The reaction O-V(NEtMe)3* → O-VH(NEtMe)2* + MeN=CHMe (β-hydride elimination; following O-H* + V(NEtMe)4 → O-V(NEtMe)3* + HNEtMe; the grafted V is bonded to one O of the surface) on silanol-terminated SiO₂(101) in the α-cristobalite structure, αOH = 4.9 OH/nm² (single silanols only) (surface cell area 1.63 nm²) was studied in transition-state theory on RPBE//r2SCAN+rVV10 (remark: not checked against measurements), where its log10 of the rate constant of crossing the barrier in s⁻¹ (100 °C) equals -11.9, its log10 of the rate constant of crossing the barrier in s⁻¹ (200 °C) equals -6.8, its log10 of the rate constant of crossing the barrier in s⁻¹ (300 °C) equals -3.4 and its log10 of the rate constant of crossing the barrier in s⁻¹ (400 °C) equals -1.1.